DFT results

Calculations on Hf3TiCN3 [P4mm] with PET-OMAD-S (machine-learned potential) yield an elastic stiffness constant C44 of 131.0 GPa, a Poisson's ratio from the Hill-averaged bulk and shear moduli of 0.229, a polycrystalline longitudinal sound velocity of 6.281 km s⁻¹, a shear sound speed (polycrystalline) of 3.726 km s⁻¹ and a Debye temperature from elastic constants of 549.9 K.
With MACE-MPA-0+D3(BJ) (machine-learned potential), we obtain for ZrGeSi4N8 [Pm] (remark: doubtful: the cell and its end members may not have kept one structure) a mixing energy relative to GeSi2N4 and ZrSi2N4 in the Pm structure of 35.01 meV per atom.
Calculations on the (100) surface of MgCdSe2 [Pmn21] (8.5 Å film) with HSE06@PBE yield a calculated lowest direct bandgap of 2.872 eV.
With PET-OMAD-S (machine-learned potential), we obtain for Y2ScGaN4 [R3m] a Hill shear modulus of 72.82 GPa, an E_Hill of 192.4 GPa, an elastic stiffness constant C11 of 312.1 GPa, an elastic stiffness constant C12 of 136.4 GPa, an elastic stiffness constant C13 of 91.68 GPa and an elastic stiffness constant C33 of 347.9 GPa.
With PBE0@PBE, we obtain for a substitutional Mo impurity at the Ta site in Ta2O5 [Cmmm] (1 in every 8 substituted) a calculated electronic gap between occupied and empty levels of 2.338 eV, a total spin magnetic moment of the cell of 1 Bohr magnetons and a largest atomic spin magnetic moment of 0.763 Bohr magnetons.
Calculations on Al3P2As [P3m1] with DFT-LDA (remark: doubtful: it includes the strain energy of another functional's geometry) yield a formation energy of -0.6 eV atom⁻¹.
With MACE-MPA-0 (machine-learned potential), we obtain for the (110) surface of zinc-blende GaAs [F-43m] (22.4 Å film) a surface energy per unit area of 0.6 J/m². Experimentally, it has a surface energy of 0.86 J/m² (zinc-blende, (110) face).
With GGA-PBE, we obtain for PtNiGeSi [Pm] a length of lattice vector a of 5.429 Å, a b lattice parameter of 3.582 Å and a c of 6.001 Å.
Calculations on a substitutional Zr impurity at the La site in LaAl6 [P4/nbm] (1 in every 4 substituted) with r²SCAN yield an electronic density of states near the Fermi level (within about 0.4 eV) of 0.287 states/eV per atom.
Calculations on TaNbAl6(010) surface [C2/m] (film thickness 7.7 Å) with GGA-PBE (remark: doubtful: it includes the strain energy of another functional's geometry) yield a surface energy per unit area of 2.1 J/m².
Calculations on the (110) surface of WMoSi4 [Cmme] (7.8 Å film) with WC yield an electronic density of states near the Fermi level (within about 0.2 eV) of 0.416 states/eV per atom.
With GGA-PBE, we obtain for ZnCdS2 [P-4m2] a Hill shear modulus of 23.86 GPa, an E_Hill of 63.36 GPa, a mixing energy relative to ZnS and CdS in the F-43m structure of 16.91 meV per atom, a Poisson's ratio from the Hill-averaged bulk and shear moduli of 0.328, a polycrystalline longitudinal sound velocity of 4.615 km s⁻¹ and a shear sound speed (polycrystalline) of 2.336 km s⁻¹.